Simulation summary

Within HSE, As3 Ga1 In2 Mg3 Se3 (Pmm2) is found to have a total magnetic moment per atom of 0.00 μB/atom.
zinc oxide (Pnma) was studied in r²SCAN+rVV10, where its total magnetic moment per atom equals 0.00 μB/atom. As measured, ZnO (P63mc) has a saturation moment per atom of 0.0045 μB (298 K, defect-induced magnetism, 480 nm thick film, maximum versus thickness; bulk is diamagnetic, SQUID magnetometry).
Within r²SCAN+rVV10, PbSi2O6 (C2/c) is found to have a total magnetic moment per atom of 0.00 μB/atom.
Within r²SCAN, Co3 Sn2 Ti2 (R3m) (remark: the magnetic order is undecided) is found to have a total magnetic moment per atom of 0.00 μB/atom.
Within r²SCAN, Al3 Te5 (P2₁) is found to have a total magnetic moment per atom of 0.00 μB/atom.
Within r²SCAN+U, Cu2O(SeO3) (P21/c) is found to have a total magnetic moment per atom of 0.00 μB/atom. In the lab, Cu2O(SeO3) (P213) shows a saturation moment per atom of 0.151 μB (single crystal, 5 K, magnetometry).
Within r²SCAN, Co4 Cu1 H24 Mg7 (R3m) is found to have a total magnetic moment per atom of 0.00 μB/atom.
Within rev-vdW-DF2, In1 S3 Zr1 (P3̄m1) is found to have a total magnetic moment per atom of 0.00 μB/atom.
Within r²SCAN, 2H delafossite silver aluminate is found to have a total magnetic moment per atom of 0.00 μB/atom.
Within HSE, Ag1 Al1 As4 Si2 (I4̄) is found to have a total magnetic moment per atom of 0.00 μB/atom.
Within r²SCAN, Ag1 S3 U1 (R3c) is found to have a total magnetic moment per atom of 0.00 μB/atom.
Sr2LaMgIr (P4/mmm) was studied in r²SCAN (remark: the magnetic order is undecided), where its total magnetic moment per atom equals 0.09 μB/atom.
Bi3 O11 V3 (R3̄) was studied in r²SCAN, where its total magnetic moment per atom equals 0.12 μB/atom.
Within r²SCAN, Mg3 Si4 Y1 (Amm2) is found to have a total magnetic moment per atom of 0.00 μB/atom.
Within r²SCAN, C2 Pa2 Re1 (I4/mmm) is found to have a total magnetic moment per atom of 0.13 μB/atom.
Within r²SCAN+U+rVV10, CuNi3O4 (I4/mcm) is found to have a total magnetic moment per atom of 0.00 μB/atom.
Within r²SCAN, Be1 Pd2 (R3̄m) is found to have a total magnetic moment per atom of 0.00 μB/atom.
Within r²SCANh, In1 O3 Ta1 (R3̄) is found to have a total magnetic moment per atom of 0.00 μB/atom.
Nb4C3Cl2 (P-3m1) was studied in vdW-DF3-opt2, where its total magnetic moment per atom equals 0.00 μB/atom.
KSn2N2 (R-3m) was studied in r²SCAN+rVV10, where its total magnetic moment per atom equals 0.00 μB/atom.
B6 La1 Lu1 W1 (Pbam) was studied in r²SCAN, where its total magnetic moment per atom equals 0.00 μB/atom.
Within HSE06+D3, Br1 I1 K2 Na2 Sb2 Sn2 (R3m) is found to have a total magnetic moment per atom of 0.00 μB/atom.
vanadium(V) oxide (P4/nmm) was studied in HSE, where its total magnetic moment per atom equals 0.00 μB/atom.
VRu2Rh8Ir (I4/mmm) was studied in r²SCAN, where its total magnetic moment per atom equals 0.00 μB/atom.
MnTiN2 (I-42d) was studied in r²SCAN, where its total magnetic moment per atom equals 0.00 μB/atom.
IrSn2 (Fm-3m) was studied in r²SCAN+rVV10, where its total magnetic moment per atom equals 0.00 μB/atom.
Within r²SCAN+rVV10, As6 K1 Rb1 Si6 (Pm) is found to have a total magnetic moment per atom of 0.00 μB/atom.
Au2 In3 Rb1 (P3̄m1) was studied in r²SCAN, where its total magnetic moment per atom equals 0.00 μB/atom.
ErHg2In (Fm-3m) was studied in r²SCAN (remark: 4f moments left out), where its total magnetic moment per atom equals 0.00 μB/atom.
Co1 Mo2 (I4/mcm) was studied in r²SCAN, where its total magnetic moment per atom equals 0.00 μB/atom.
Within r²SCAN, Hf2NbHgB4 (P-6m2) is found to have a total magnetic moment per atom of 0.00 μB/atom.
Within rev-vdW-DF2, In2Sn2Sb3 (R-3m) is found to have a total magnetic moment per atom of 0.00 μB/atom.